RbCuMn₃Te₄ [Imm2]
functional: r2SCAN+rVV10
theoretical density: 5.40 g/cm³
energy relative to competing phases: 63 meV/atom
E_coh per atom: 3.41 eV/atom
density of states at the Fermi level: 0.28 per eV per atom

LiBaLaBeO₄ [Cmc2₁]
functional: PBE
theoretical density: 5.67 g/cm³
energy relative to competing phases: 133 meV/atom
E_coh per atom: 5.60 eV/atom

PdHg [P213]
functional: r²SCAN
theoretical density: 14.07 g/cm³
energy relative to competing phases: 74 meV/atom
E_coh per atom: 2.43 eV/atom
density of states at the Fermi level: 0.41 per eV per atom
measured: PdHg (potarite, P4/mmm): density 15.03 g/cm³ (calculated from X-ray cell)

cesium orthoborate (Cs₃BO₃) [C2], NM calculation
functional: PBE
theoretical density: 4.28 g/cm³
E_coh per atom: 4.37 eV/atom

Sm₂Rh₁₅ [R-3m]
functional: PBE
theoretical density: 11.21 g/cm³
density of states at the Fermi level: 1.35 per eV per atom

CsBiKrF6 [F-43m]
functional: r²SCAN
theoretical density: 3.58 g/cm³
energy relative to competing phases: 25 meV/atom
E_coh per atom: 3.04 eV/atom

brucite-type nickelous hydroxide
functional: r²SCAN
theoretical density: 4.01 g/cm³
energy relative to competing phases: 5 meV/atom
E_coh per atom: 4.10 eV/atom
measured: density 3.948 g/cm³ (β)

ZnIn2S4 [C2221], no spin
functional: r2SCAN+rVV10
theoretical density: 4.17 g/cm³
E_coh per atom: 3.52 eV/atom
measured: ZnIn2S4 (layered hexagonal): density 4.38 g/cm³

Cs₂AgAsCl₆ [P4mm]
functional: r2SCAN+rVV10
theoretical density: 3.89 g/cm³
E_coh per atom: 3.05 eV/atom

silver iron disulfide (AgFeS₂) [Pmc2₁]
functional: r2SCAN+rVV10
theoretical density: 4.63 g/cm³
E_coh per atom: 3.97 eV/atom
measured: AgFeS2 (chalcopyrite, I-42d): density 4.53 g/cm³

Mn₂NbN₃ [Cc]
functional: r²SCAN
theoretical density: 5.27 g/cm³
energy relative to competing phases: 17 meV/atom
E_coh per atom: 5.37 eV/atom

UGeSe [P4/nmm]
functional: PBE
theoretical density: 9.90 g/cm³
energy relative to competing phases: 27 meV/atom
E_coh per atom: 4.99 eV/atom
density of states at the Fermi level: 1.69 per eV per atom
measured: density 9.86 g/cm³ (tetragonal, calculated from X-ray lattice parameters)

Li2(IO3)2(O2) [P1]
functional: r²SCAN
theoretical density: 3.54 g/cm³
energy relative to competing phases: 63 meV/atom
E_coh per atom: 3.14 eV/atom

Co₈O₂(AsO₆)(AsO₄)₂ [P-1]
functional: r2SCAN+U
theoretical density: 5.43 g/cm³
energy relative to competing phases: 50 meV/atom
measured: Co8O2(AsO6)(AsO4)2 (cobalt aerugite, R-3m): density 5.32 g/cm³ (single crystal, X-ray density)

CsCdScS₃ [R3m]
functional: r²SCAN
theoretical density: 4.14 g/cm³

Na₄HgSb₂ [R-3m]
functional: r2SCAN+rVV10
theoretical density: 3.85 g/cm³
energy relative to competing phases: 24 meV/atom
E_coh per atom: 2.00 eV/atom

Li₂AgSn₂ [I4₁/amd]
functional: r²SCAN
theoretical density: 5.67 g/cm³
energy relative to competing phases: -27 meV/atom
E_coh per atom: 2.83 eV/atom
density of states at the Fermi level: 0.22 per eV per atom

NaFeP [P4/nmm], NM calculation
functional: r²SCAN
theoretical density: 3.85 g/cm³
E_coh per atom: 3.43 eV/atom
density of states at the Fermi level: 0.34 per eV per atom

Sr₂NiNbO₆ [P4/m]
functional: r²SCAN
theoretical density: 5.81 g/cm³
energy relative to competing phases: 24 meV/atom
E_coh per atom: 5.83 eV/atom
density of states at the Fermi level: 0.11 per eV per atom

I [C2/m]
functional: r2SCAN+D3
theoretical density: 5.08 g/cm³
energy relative to competing phases: 18 meV/atom
density of states at the Fermi level: 0.44 per eV per atom
measured: I (Cmce): density 4.95 g/cm³ (printed as specific gravity)

β-NiGa
functional: r²SCAN
theoretical density: 8.95 g/cm³
E_coh per atom: 4.11 eV/atom
density of states at the Fermi level: 0.40 per eV per atom

AgNiCl₃ [R-3]
functional: r²SCAN
theoretical density: 4.37 g/cm³
energy relative to competing phases: 33 meV/atom
E_coh per atom: 3.15 eV/atom

dirubidium telluride (Rb₂Te) [Pbcm]
functional: r²SCAN
theoretical density: 3.28 g/cm³
energy relative to competing phases: 42 meV/atom
E_coh per atom: 2.42 eV/atom
measured: Rb2Te (phase not stated): density 3.62 g/cm³ (pycnometric)

erniggliite (Tl₂SnAs₂S₆)
functional: rev-vdW-DF2
theoretical density: 5.12 g/cm³
energy relative to competing phases: -12 meV/atom
measured: density 5.24 g/cm³ (erniggliite, X-ray density)